DFT results

r2SCAN gives Ba1 O2 [C2/c, #15] a maximum polar-mode LO frequency ωLO of 372 1/cm. r2SCAN gives Ba2 Bi1 Lu1 O6 [R-3, #148] a maximum polar-mode LO frequency ωLO of 647 1/cm.